{"formula": "sphalerite (SZn)", "case": "pair made of an Al-for-Zn substitution and a S vacancy, charge -1, atom: S with 1 Al at 2.32 Å and 3 Zn at 2.33 to 2.38 Å, 2.3 Å from the defect", "xc": "r2SCAN ΔSCF", "remark": "such values missed their lab check, which had only other elements", "core-level S 2p binding-energy shift (relative to the perfect crystal) [eV]": -0.23, "initial-state part of the S 2p shift (relative to the perfect crystal) [eV]": -0.20, "final-state (screening) part of the S 2p shift (relative to the perfect crystal) [eV]": -0.03}